DFT results

According to r²SCAN+rVV10, an unsupported (001) nanosheet comprising 2 cationic layers of m-Hf0.5Zr0.5O2 (P21/c) (Hf and Zr in alternate planes, with 2 H2O taken up on each face per 27 Å² cell) (remark: not checked against measurements; sensitive to the arrangement of H) has an interlayer relaxation between cation layers 1 and 2 relative to the bulk (numbered from the surface with the higher vacuum level) of 1.4 %.

At the r²SCAN+rVV10 level, a t-ZrO2 (101) slab in vacuum (P42/nmc, 5 cation layers) (indexed on a 3.6 × 3.6 × 5.2 Å cell, with 2 × (O replaced by NH) on each face per 45 Å² cell) (remark: not checked against measurements) shows a Δd_1,2/d_bulk (cation layers counted from the surface, average of both surfaces) of -1.4 % and a Δd_2,3/d_bulk (cation layers counted from the surface, average of both surfaces) of -0.3 %.

According to r²SCAN+rVV10, a t-HfO2 (110) slab in vacuum (P42/nmc, 2 cation layers) (indexed on a 3.6 × 3.6 × 5.2 Å cell, with 2 × (O replaced by 2 F) on each face per 26 Å² cell) (remark: not checked against measurements; the film left that phase as it relaxed, and what it became depends on the search) has a Δd_1,2/d_bulk (cation layers counted from the surface, average of both surfaces) of 11.4 %.